Computed values

## Pt5ZnAl2 (Cmmm, orthorhombic)
r2SCAN results
ε′(633 nm): 0.92
Im(ε) at 633 nm: 26

## Mn2GaGe (I4mm, tetragonal)
r2SCAN results
ε′(633 nm): 7.2
Im(ε) at 633 nm: 26